Simulation summary

At the r2SCAN with HSE06 band edges level, Pt on Ta's site in Aurivillius-phase SrBi2Ta2O9 (space group Cmc21) (remark: spin-orbit coupling matters here, and is left out; less sure for a partly filled d or f shell; a charge may not be stable; the host's gap is unsure) shows a trap level Et − Ev (1+/0) of 1.04 eV, a trap depth Ec − Et (1+/0) of 2.73 eV, a trap level Et − Ev (0/1-) of 1.22 eV and a trap depth Ec − Et (0/1-) of 2.55 eV.

According to binary-encounter-Bethe (BEB) theory on G0W0 levels//ωB97X-D3(BJ), gaseous SbOF3 (name: trifluorooxoantimony) (remark: this method missed its lab check) has a peak electron-impact TICS of 8.15 Å².

At the DD-PBE0 on HSE06 geometries level, a complex of a Nb dopant on a Hf site and a S dopant on an O site in monoclinic hafnium(IV) oxide (space group P2₁/c) (charge -1, spin 1, on the O site with 3 Hf at a mean 2.08 Å, about C1 symmetry, nucleus: Hf with 6 O at 2.03 to 2.26 Å and 1 S at 2.53 Å, 3.48 Å from the atom with the most spin) (remark: hardly checked against measurements for such a metal; the isotropic part lacks core polarization) shows an isotropic component of the ¹⁷⁷Hf hyperfine tensor of 14.0 MHz and an axial part (A∥ − A_iso)/2 of the ¹⁷⁷Hf hyperfine tensor of 0.43 MHz.

At the DFT-PBEsol level, the band of the umbrella of CH3 bonded to Si (one mode per cell) at the reacting site after the step Ga(CH3)3(g) → Ga(CH3)2* + CH3* (at two bonded surface atoms (bare Si and bare Si)) on H-terminated Si(110) (apart from the reaction site) (1.3 nm² per periodic cell) (remark: not checked against measurements; the product may have lower forms; rough, from few k-points) shows an infrared intensity per cell, sum of the two in-plane polarizations of 3.0 km/mol.

According to DFT-r2SCAN, the recoil ejection of Zn from the surface of wz-ZnO(101̄0) surface, modified from bare by replacing O with 2 F (0.7 nm⁻²) (outward normal kick, Zn site with 2 Zn-O and 2 Zn-F bonds to the surface, 1.36 Å down from the uppermost atom, 1.34 nm² surface cell at 0 K) (remark: not checked against measurements) has an energy to remove a neutral Zn atom to infinity without relaxation of 7.66 eV.

According to r2SCAN+rVV10, the etch step COF2(g) → COF (on 1 P) + F (on 1 Ga) (COF2 breaking its C-F bond) on GaP(110) at zero adsorbate coverage (1.25 nm² slab cell) has a zero-point energy correction to the reaction energy, from separated reactants to product of -0.01 eV.

According to r2SCAN+rVV10, an unsupported slab model of β-Ga₂O₃(001) built from 6 cation layers of the C2/m crystal (2 O→NH substitutions per face per 37 Å² cell, 2×1, hkl relative to a 12.2 Å × 3.0 Å × 5.8 Å cell) (remark: not checked against measurements) has an in-plane surface stress τ in the direction of the 6.08 Å cell vector (positive in tension) of 3.31 N/m, a tension-positive surface stress at right angles to the cell's 6.08 Å side of 0.83 N/m and an absolute value of the shear surface stress τxy with x parallel to the 6.08 Å lattice vector of 0.56 N/m.

According to harmonic transition-state theory on optB88-vdW//rev-vdW-DF2, the surface reaction CH₃C_ads → CH₂C_ads + H_ads on RuAl(110), Al/Ru termination (remark: the same calculation in rev-vdW-DF2 missed its lab check on barriers) has a decadic logarithm of the forward rate coefficient in s⁻¹ at 200 °C of 6.0, a decadic logarithm of the forward rate coefficient in s⁻¹ at 300 °C of 7.1, a decadic logarithm of the forward rate coefficient in s⁻¹ at 400 °C of 7.9 and a log10(k_rev/s⁻¹) at 300 °C, per site at unit coverages of 8.2.

According to DFT-HSE06, a Si vacancy near the interface of pseudomorphic Ge on Si(001) (3.4 Å into the Si from interface 1, at a site bonded to 4 Si, Fermi level at the VBM of Ge, against Si) (remark: one site in one model; not checked against measurements) has a defect formation energy in charge state 0 of 4.06 eV and a defect formation energy in charge state -2 of 3.72 eV.

According to r2SCAN+rVV10//rev-vdW-DF2, CH₃NH* on tetragonal MoSi₂(110) (Mo/Si termination) (remark: the same calculation in rev-vdW-DF2 missed its lab check) has a formation energy w.r.t. CH₄(g) + NH₃(g) + H₂(g) of 0.16 eV.

According to r2SCAN+rVV10, a slab model of the orthorhombic Pca21 HfO₂ (100) surface (free-standing, 6 cation layers) (polar axis c, bare 1×2 supercell (51 Å²), 1 Al_Hf and 1 F_O in the outermost cation layer) (remark: not checked against measurements) has a nearest Al–F separation of 3.38 Å and a mean bond-vector change far from the dopant atoms of 0.02 Å.

At the DD-r2SCAN level, Y on Al's site next to interstitial N in wurtzite AlN (space group P63mc) (in its lowest form at each charge) (remark: not checked against measurements) shows a relaxation volume at charge +1, Fermi level at the top of the valence band of 22.8 Å^3, a relaxation volume for q = +1, EF at the CBM of 29.8 Å^3, a dE_f/dε_∥ ((001) biaxial strain, tension positive, charge state +1, EF = E_VBM) of -538 meV/%, a dE_f/dε for uniaxial stress ∥ [100] (ε > 0 in tension, q = +1, EF = E_VBM, min. over orientations) of -236 meV/% and a strain coefficient of the formation energy (tension positive) for uniaxial loading along [100] with free lateral relaxation, most positive over orientations, charge +1, Fermi level at EV of -125 meV/%.